Calculated properties

When amorphous InGaZnO4 (quenching rate = 270 K/ps) containing one interstitial N2 molecule (averaged over sites bordering voids) is calculated with HSE06 (relaxed in HSE06) + transition-state theory with r²SCAN prefactors (remark: a learned potential made the glass; not checked against measurements; a lower hop is often missed; one hop doesn't show how mobile it is), the common logarithm of the N2 jump rate over the lowest barrier, per second, 100 °C, charge state 0 is -13.8, the common logarithm of the N2 jump rate over the lowest barrier, per second, 250 °C, charge state 0 is -6.3 and the common logarithm of the N2 jump rate over the lowest barrier, per second, 400 °C, charge state 0 is -2.2.